Simulation summary

InGaZnO₄ quenched into the amorphous state at 270 K ps⁻¹, O atom (bonded to 1 In, 1 Ga and 2 Zn; 3.67 Å from the defect) at interstitial H (charge +1; as a hydroxyl; nearest metals Zn at 2.4 Å, In at 2.6 Å, Ga at 2.6 Å, In at 2.8 Å and In at 2.9 Å) by r2SCAN meta-GGA (remark: not checked against measurements; a learned potential made the glass; without the cell's charged background, about 0.2 eV higher per unit of positive charge; with the core hole its sign may differ) -> initial-state O 1s core-level shift (CLS) from the mean O binding energy in the defect-free film 0.26 eV, O 1s BE shift (initial state only, same atom, defective minus pristine) -0.01 eV